Simulation summary

* beta-Ga2O3 (C2/m, monoclinic), Al-Li pair (Al_Ga–Li_Ga), charge +1, spin 3/2, on the Ga site with 4 O at a mean 1.84 Å and the Ga site with 6 O at a mean 2.00 Å, about C1 symmetry, nucleus: O with 3 Ga at 1.85 to 2.00 Å, 4.98 Å from the atom with the most spin: r2SCAN on HSE06 geometries (remark: the ground state is unsure) ¹⁷O nuclear quadrupole coupling e²Qq/h 2.51 MHz, atomic spin population (Voronoi partitioning) 0.172 electrons
* the gas-phase oxidative addition NbCp(CO)3 + CH4 → NbH(CH3)Cp(CO)3: ωB97M-V//ωB97X-D3(BJ) (remark: this method missed its lab check on transition metals' reaction enthalpies) enthalpy of reaction at 298 K -9.2 kJ/mol, Gibbs free energy of reaction at 100 °C and 1 bar 43.7 kJ/mol, Gibbs free energy of reaction at 200 °C and 1 bar 57.7 kJ/mol, Gibbs free energy of reaction at 300 °C and 1 bar 71.4 kJ/mol, Gibbs free energy of reaction at 400 °C and 1 bar 84.8 kJ/mol
* CF2 adsorbed on α-cristobalite SiO2(101) with 4.9 Cl per nm², coverage 0.61 per nm², intact: r2SCAN+rVV10 (remark: at best metastable, as a reacted form is lower in r2SCAN+rVV10) shortest nonbonded distance from C of the adsorbed species to Cl of the substrate surface 3.14 Å, largest change in carbon-fluorine bond length on adsorption -0.002 Å
* SiH3N(CH3)2/C54-TiSi2(111) (Si termination, Br precoverage 8.8 nm⁻²), in-plane cell area 1.36 nm²: r2SCAN+rVV10//rev-vdW-DF2 (remark: the same calculation in rev-vdW-DF2 missed its lab check on clean surfaces; the surface itself rearranges; an adsorbed state may be short-lived; it may split as it lands; the layer has a lower arrangement that the search missed; may include a further rebuilding of the surface; the layer is metastable; it binds differently on the clean surface) shift in adsorption energy vs. the clean surface (positive if weaker) 0.63 eV
* gaseous InCl2(dmp), name: dichloro(3-dimethylaminopropyl)indium: G0W0@ωB97X-D3(BJ)//ωB97X-D3(BJ) (remark: not checked against measurements) binding energy of occupied level 20, counted from the highest, with levels of like energy grouped 23.9 eV, binding energy of occupied level 21, counted from the highest, with levels of like energy grouped 24.3 eV, binding energy of occupied level 22, counted from the highest, with levels of like energy grouped 24.4 eV, binding energy of occupied level 23, counted from the highest, with levels of like energy grouped 24.6 eV, binding energy of occupied level 24, counted from the highest, with levels of like energy grouped 24.8 eV, binding energy of occupied level 25, counted from the highest, with levels of like energy grouped 25.5 eV
* RuTi (Pm-3m), cleavage on the (111) plane: r2SCAN meta-GGA (remark: this method missed its lab check; r2SCAN probably overstates the clean faces' magnetism; leaves out plastic flow and lattice trapping) critical mode-I stress intensity factor from the Griffith criterion 1.41 MPa m^0.5
* wurtzite GaN co-doped with Zn (25% of cation sites) and Ge (25% of cation sites), stress-free, single Ga24Zn12Ge12N48 special quasirandom structure, lowest-barrier path found without constraints for polarization reversal in 48 formula units: r2SCAN+rVV10 V/N_cation at the transition state 23.17 Å³, saddle-point c/a ratio 1.637, calculated bandgap energy (at the transition state) 1.02 eV
* the reaction 1/2 [CoCl2]2(g) + Si2Cl6(g) → Co(s) + 2 SiCl4(g): optB88-vdW//rev-vdW-DF2 (remark: this method missed its lab check, putting depositions too far uphill) electronic energy of reaction -2.14 eV, Δ_rG at 200 °C, p_i = 1 bar for every gas -2.20 eV, Δ_rG at 300 °C, p_i = 1 bar for every gas -2.20 eV, Δ_rG at 400 °C, p_i = 1 bar for every gas -2.21 eV
* atomic I adsorbed on Ru/Si-terminated CsCl-type RuSi(110) precovered with 6.2 CO per nm², in-plane cell area 0.97 nm²: r2SCAN+rVV10//rev-vdW-DF2 (remark: the same calculation in rev-vdW-DF2 missed its lab check on clean surfaces) adsorption energy E_ads (negative = bound) -2.76 eV, shift in adsorption energy vs. the clean surface (positive if weaker) 0.03 eV
* CH3 adsorbed on Ru(0001) precovered with p-cymene at 0.6 molecules per nm², 1.59 nm² cell, cymene: p-cymene: RPBE//rev-vdW-DF2 (remark: the same calculation in rev-vdW-DF2 missed its lab check on clean surfaces; the clean surface's cell may differ in width) shift in adsorption energy vs. the clean surface (positive if weaker) 0.16 eV
* non-crystalline Ga-Zn oxide of metal composition Ga:Zn = 5:1, O atom (bonded to 2 Ga and 2 Zn; 3.08 Å from the defect) at an O vacancy (charge 0; the missing O was bonded to 3 Ga; nearest metals Ga at 1.2 Å, Ga at 1.7 Å, Ga at 2.6 Å, Ga at 3.1 Å and Ga at 3.1 Å): HSE06 on r2SCAN geometries (remark: such values missed their lab check; a learned potential made the glass; includes a lasting rearrangement of the glass) C_Q(¹⁷O) 3.29 MHz
* SiH(OSiH3)(SiH3)-SiH3 cluster model of Si native oxide with its Si-Si bond oxidized by H2O2 and HF in aqueous solution, 3 additional explicit water molecules, 1 M preassociated etchant, stepwise oxidation: ωB97M-V/SMD//B3LYP-D4 (remark: this method missed its lab check; the change with temperature is unreliable) Δ‡G at 80 °C (greatest increase from the reactants or any preceding local minimum) 117.8 kJ/mol, base-10 logarithm of the per-bond Eyring rate in s⁻¹ at 80 °C and a pre-associated etchant concentration of 1 mol L⁻¹ -4.6
* Zn-doped γ-InSe (space group R3m), 3.12% Zn on the In sublattice, 5.3×10²⁰ cm⁻³, bulk layered host, neutral dopants in periodic supercell geometry at the site neighboring 3 Se and 1 In (bottom half of the layer in z), lattice held at undoped r2SCAN+rVV10 values, site sym. 3m, w/o SOC: TASK on r2SCAN+rVV10 geometries (remark: not checked against measurements) calculated band gap of the pristine host 1.502 eV
* hydroxylated m-HfO2(001) with 7.6 bridging OH/nm², band of the antisymmetric Hf-O stretch of O bonded to three Hf (mixed with the Hf-O stretch of O bonded to two Hf; the 3rd highest in wavenumber of 3 such; one mode per cell) at the reacting site after the step O-H* + (O)2HfCl2* → (O)3HfCl* + HCl (earlier: HfCl4 binds at O-H and loses Cl as HCl, then the grafted group loses Cl as HCl to another O-H; one surface proton had also moved), in-plane cell area of 1.1 nm²: rev-vdW-DF2 (remark: such values missed their lab check in r2SCAN+rVV10; the product may have lower forms) ω_harm 619 1/cm
* Al3Ru2 (I4/mmm, tetragonal), Ag diffusing by the vacancy mechanism, Al-site species + V_Al pair, chemical-potential range cut off by elemental precipitation or spontaneous vacancies, stability against other compounds not imposed: optB86b-vdW on r2SCAN geometries (remark: the same calculation in r2SCAN missed its lab check; an upper bound; diffusion in real samples may be far faster) Q with thermal equilibrium vacancies (Ru-rich limit) 2.66 eV, Q with thermal equilibrium vacancies (Al-rich limit) 3.78 eV
* the reaction Co(iPr-amd)2* → Co(CH3CH(CH2)NC(CH3)NCH(CH3)CH3)(iPr-amd)* + H* on Co/Si-terminated CoSi(100) precovered with 20.5 Co per nm², 1.56 nm² cell, iPr-amd: N,N'-diisopropylacetamidinate: rev-vdW-DF2 (remark: this method missed its lab check on clean surfaces' barriers; the clean surface was searched harder than the layer) transition-state energy relative to that on the clean surface, both referenced to the gas phase -0.48 eV
* substitutional Ir at a top-layer Si site of Ni/Si-terminated NiSi(010), b < a < c setting: RPBE on rescaled rev-vdW-DF2 geometries (remark: the same calculation in rev-vdW-DF2 missed its lab check on pure metals; a host atom moved far off its site) Ir_Si defect formation energy with chemical potentials from solid Ir and solid Si 1.11 eV, ΔE_seg (this site minus the equivalent site at 5.0 Å depth) -1.08 eV
* Si4O5N2 glass, reaction Si-N + HBr → Si-Br + H-N of one molecule with one Si-N bond, one typical 1.73 Å Si–N bond, bonded neighbours: 3 O and 1 N for the target Si, 3 Si for the outgoing N, whose back-bonds lie at 111° and 117° to the bond: transition-state theory on r2SCAN+rVV10 (remark: not checked against measurements; a learned potential made the glass; may be several orders of magnitude too high; the highest of 2 saddles; the attacked bond doesn't fully break; no tunnelling or back reaction) log₁₀ k (k in s⁻¹, from the reactant complex, 25 °C) -27.7, log10 of the number of reactions per bond per second at 25 °C when equilibrated with the gas at 1 bar -28.4
* amorphous In-Ga-Zn oxide (In:Ga:Zn = 1:1:2), Zn atom (bonded to 4 O; 3.07 Å from the defect) at an O vacancy with one H 2.2 Å away (charge -1; as H on metal; the missing O was bonded to 2 Ga and 1 Zn; the metals nearest to the vacant site are Ga at 1.6 Å, Zn at 1.7 Å, Ga at 2.7 Å, Zn at 3.1 Å and Zn at 3.2 Å): HSE06 on r2SCAN geometries (remark: such values missed their lab check; a learned potential made the glass; metals trap two of the electrons, and in HSE06 such forms are almost never as stable as charge +1; includes a lasting rearrangement of the glass) zinc-67 quadrupolar coupling C_Q -21.8 MHz
* MoC (P-6m2), Os migration by the vacancy mechanism, on Mo's site, paired with a vacancy of Mo: PBEsol on r2SCAN geometries (remark: not checked against measurements; activation energies built on it missed their lab check) migration energy along [001] 3.55 eV, E_m (3D), upper bound 4.36 eV, energy of the highest solute–vacancy exchange transition state above the lowest-energy solute–vacancy pair 2.89 eV
* O diffusion along the Mo Σ13(510)[001] symmetric tilt GB (bcc): DFT (PBEsol) (remark: the same calculation in r2SCAN missed its lab check; the path in the bulk is nearly flat, and its top is unsure) activation energy difference relative to bulk diffusion, along the easiest direction 0.53 eV
* non-crystalline Ga-Zn oxide of metal composition Ga:Zn = 1:2, Ga atom (neighbours O at 1.82, 1.83 and 1.86 Å; nearest metal Zn at 2.98 Å; 1.74 Å from the defect) with the most spin in its sphere at an O vacancy (charge +1; the missing O was bonded to 3 Ga and 1 Zn; nearest metals Ga at 1.7 Å, Ga at 1.9 Å, Ga at 2.3 Å, Zn at 2.4 Å and Ga at 3.1 Å): LAK on r2SCAN geometries (remark: not checked against measurements; a learned potential made the glass; the isotropic part lacks core polarization; this form is never the stable one in HSE06) isotropic component of the ⁶⁹Ga hyperfine coupling tensor 788 MHz, smallest-magnitude principal value of the ⁶⁹Ga hyperfine tensor 730 MHz, principal value of A(⁶⁹Ga) with the second-largest magnitude 732 MHz, largest-magnitude ⁶⁹Ga A-tensor principal component 902 MHz
* non-crystalline In-Ga oxide of metal composition In:Ga = 2:1, In atom (bonded to 5 O; 3.88 Å from the defect) at an O vacancy (charge +2; the missing O was bonded to 2 In and 1 Ga; nearest metals Ga at 2.0 Å, In at 2.0 Å, In at 2.5 Å, In at 3.4 Å and In at 3.4 Å): r2SCAN meta-GGA (remark: such values missed their lab check, which had only other elements; a learned potential made the glass) nuclear quadrupole interaction constant C_Q(¹¹⁵In) 326 MHz, EFG asymmetry parameter η 0.73
* W atom inserted into amorphous Ta39Al14N47, seeded in the largest open-volume sites and relaxed, site-averaged: r2SCAN meta-GGA (remark: a learned potential made the glass) electrons lost by W at the lowest-barrier hop's transition state (Bader analysis) 0.66 e, V_B(W) at the TS of the lowest-E_a hop 16.7 Å³, magnetic moment on W at the transition state for the lowest-energy-barrier hop 0 μ_B, distance from W to its nearest atom at the easiest hop's saddle 2.03 Å
* Si-Br bond cleavage in Si(SiH3)3-Br (cluster model of halogen-etched Si) by aqueous OH⁻, no explicit water beyond the model, etchant concentration 1 mol·L⁻¹, direct mechanism, no adduct formed: DLPNO-CCSD(T)/CBS//B3LYP-D4 plus ωB97M-V/SMD solvation (remark: this method missed its lab check; the change with temperature is unreliable; rough, as its top isn't a saddle; with so few waters the barrier may be far off) common logarithm of the transition-state theory (TST) rate per bond per second in 1 molar etchant at 80 °C 9.0
* wurtzite ZnO doped with 4.17% Co on the cation sites, zero stress, one Zn46Co2O48 special quasirandom structure (SQS), single-domain: HSE06 hybrid DFT (remark: not checked against measurements) stress-form piezoelectric constant (e33) 1.15 C/m2, stress-form piezoelectric constant (e31) -0.56 C/m2, stress-form piezoelectric constant (e15) -0.43 C/m2, e31,f -1.11 C/m2
* reaction Rh(MeCp)(chd)* → Rh(cyclo[CH2CHCHCHCHCH])(MeCp)* + H* on Rh(211) precovered with 7.9 NH per nm², 1.78 nm² cell, chd: 1,3-cyclohexadiene: harmonic transition-state theory on RPBE//rev-vdW-DF2 (remark: the barrier may be too low, as DFT didn't follow the whole path; may be too fast, as any rise to the separated fragments isn't counted; the reactant is unbound in this method, so this means little) base-10 logarithm of the forward reaction rate constant in s⁻¹ at 200 °C -33.9, base-10 logarithm of the forward reaction rate constant in s⁻¹ at 300 °C -26.2, base-10 logarithm of the forward reaction rate constant in s⁻¹ at 400 °C -20.8
* Si on Hf's site near the interface of amorphous HfO2 on amorphous InGaZnO4, 2.6 Å into the amorphous HfO2 from interface 1: HISS (remark: one site in one model; a metastable level in HSE06; includes a wider rearrangement of the stack; involves a charge at which the stack's own anions bond to each other; the same calculation in HSE06 missed its lab check) (+2/+1) charge transition level above the VBM of amorphous InGaZnO4 3.16 eV
* SiO2 on the polar faces of Al0.25Ga0.75N, Ga atom (bonded to 3 N at 1.93 to 2.00 Å and 1 O at 2.10 Å; 0.0 Å from the defect's centre; 0.7 Å into the Al0.25Ga0.75N from the interface at the metal face (0001) of Al0.25Ga0.75N) at a Ga dangling bond (backed by three N) (charge +1; 0.7 Å into the Al0.25Ga0.75N from the interface at the metal face (0001) of Al0.25Ga0.75N) in a stack: HSE06 ΔSCF (remark: atoms' shifts narrowly missed their lab check; one small model of the interface) Ga 2p core-level shift relative to the same atom in the defect-free structure 1.64 eV
* H3PO4-aided aqueous reaction of water with the SiO2 model cluster Si(OH)3-OSi(OH)F2 that breaks the Si–O bond, extra explicit waters: 3, etchant: 1 M, mechanism: associative: ωB97M-V/SMD//B3LYP-D4 (remark: this method missed its lab check; the change with temperature is unreliable) common logarithm of the transition-state theory (TST) rate per bond per second in 1 molar etchant at 80 °C 0.2, common logarithm of the transition-state theory (TST) rate per bond per second in 1 molar etchant at 160 °C 0.2
* second intermediate in the aqueous cleavage of the Si-O bond of Si(OH)2F-OH by acid hydrolysis with H3O⁺, 3 further explicit waters, etchant at 1 mol/L, associative path; at this point: adduct: B3LYP-D4/C-PCM Si–O distance to the leaving group 1.717 Å
* transition state in the aqueous cleavage of the Zr-N bond of ZrF3-NH2 (a cluster model of the oxidised surface of a nitride of Zr) by water, 3 further explicit waters, in pure water, hydrolysis; at this point: Zr-N breaks: B3LYP-D4/C-PCM Zr–N distance to the leaving group 2.998 Å, abs(ν_imag) 154 1/cm